First-principles data

## Pt2Si (I4/mmm), +1% uniaxial strain along [001]
DFT-HSE06 results
electronic DOS in a window of about ±0.2 eV centered on the Fermi energy: 0.201 states/eV per atom
average Fermi velocity: 12.90 10⁵ m/s
E_strain: 0.944 meV per atom
uniaxial stress σ (positive in tension): 1.778 GPa

## intermetallic Ti2VSn (P4/mmm)
DFT-r2SCAN results
electronic DOS in a window of about ±0.2 eV centered on the Fermi energy: 0.744 states/eV per atom
average Fermi velocity: 3.225 10⁵ m/s
intraband plasma frequency ω_p (isotropic average): 3.723 eV
ħω_p,ab: 3.658 eV
Drude plasma energy ħω_p along the c axis: 3.850 eV
orientationally averaged ρλ figure of merit: 12.93 10⁻¹⁶ Ω m²

## intermetallic Nb5Cr (Cmmm), external pressure of 5 GPa
DFT-PBEsol results
electronic DOS in a window of about ±0.2 eV centered on the Fermi energy: 1.240 states/eV per atom

## HfNi6Sn (P4/mmm)
r2SCAN+SOC results
electronic DOS in a window of about ±0.2 eV centered on the Fermi energy: 0.370 states/eV per atom

## intermetallic NbTi2Mo (Fm-3m)
HSE12s+SOC results
electronic DOS in a window of about ±0.2 eV centered on the Fermi energy: 1.646 states/eV per atom
average Fermi velocity: 4.196 10⁵ m/s

## LaNiSiN (P4/nmm)
DFT (LDA) results
electronic DOS in a window of about ±0.2 eV centered on the Fermi energy: 0.471 states/eV per atom

## ordered WZr0.5Ti0.5N2 (P3m1)
HSEsol results
electronic DOS in a window of about ±0.2 eV centered on the Fermi energy: 0.387 states/eV per atom

## MgTi2C (P63/mmc)
revTPSS results
electronic DOS in a window of about ±0.2 eV centered on the Fermi energy: 0.756 states/eV per atom

## tantalum niobium ruthenium nitride TaNb2RuN4 (Pmm2)
DFT-HSE06 results
electronic DOS in a window of about ±0.2 eV centered on the Fermi energy: 0.189 states/eV per atom

## BaPt2In (R-3m)
DFT-PBEsol results
electronic DOS in a window of about ±0.2 eV centered on the Fermi energy: 0.410 states/eV per atom
average Fermi velocity: 5.589 10⁵ m/s
G_Hill: 27.58 GPa
Hill-averaged Young's modulus: 72.15 GPa
elastic tensor component C11: 140.9 GPa
elastic tensor component C12: 68.50 GPa

## intermetallic YSn (Cmcm)
DFT (LDA) results
electronic DOS in a window of about ±0.2 eV centered on the Fermi energy: 0.578 states/eV per atom
average Fermi velocity: 4.376 10⁵ m/s

## VIrCo (P63/mmc), -1.5% biaxial strain in the (0001) plane
DFT-PBEsol results
electronic DOS in a window of about ±0.2 eV centered on the Fermi energy: 0.727 states/eV per atom
E_strain: 12.00 meV per atom
mean in-plane stress σ_∥ (positive = tensile): -10.72 GPa

## HfVCSi (Pmn21), cell parameters taken from HfTiCSi
HSE12s results
electronic DOS in a window of about ±0.2 eV centered on the Fermi energy: 0.524 states/eV per atom

## Zr3Cu2 (I4/mmm)
HSE12s+SOC results
electronic DOS in a window of about ±0.2 eV centered on the Fermi energy: 0.700 states/eV per atom

## ZrSn2Se4Te2 (P3m1), +1.5% biaxial strain parallel to (0001), zero out-of-plane strain
r2SCAN+D3(BJ) results
electronic DOS in a window of about ±0.2 eV centered on the Fermi energy: 0.101 states/eV per atom
E_strain: 4.106 meV per atom
mean in-plane stress σ_∥ (positive = tensile): 1.562 GPa

## intermetallic PdCuAl2 (P4/mmm)
DFT-HSE06 results
electronic DOS in a window of about ±0.2 eV centered on the Fermi energy: 0.167 states/eV per atom
average Fermi velocity: 13.14 10⁵ m/s